Hf4ZrS10, sheet, +2% uniaxial strain in its plane, at right angles to a shortest lattice vector
functional: DFT (LDA)
conduction band minimum below the vacuum level: 5.44 eV

PbFI, 2D sheet
functional: vdW-DF-cx
conduction band minimum below the vacuum level: 4.25 eV

Hg2PBr, 2D sheet
functional: DFT-HSE06
remark: doubtful
conduction band minimum below the vacuum level: 3.91 eV

molybdenum diselenide, 2D sheet
functional: rev-vdW-DF2
conduction band minimum below the vacuum level: 3.98 eV